When tetragonal Mn2 Mo1 Ta3 [P4/mmm, no. 123] is calculated with DFT-r2SCAN, the total DOS at the Fermi energy calculated with SOC is 0.64 per eV per atom. When La2EuPt3Pb3 [Amm2] is calculated with DFT-r2SCAN, the total DOS at the Fermi energy calculated with SOC is 0.55 per eV per atom.